Simulation summary

At the r2SCAN with spin–orbit coupling level, MnTi$_2$ (I4/mmm) shows a magnetic anisotropy constant of -0.089 MJ/m³ and a magnetic anisotropy energy of -0.0082 meV per magnetic atom. According to r2SCAN with spin–orbit coupling, MnMoO4 (Cmcm) has a magnetic anisotropy constant of 0.0006 MJ/m³ and a magnetic anisotropy energy of 0.0003 meV per magnetic atom.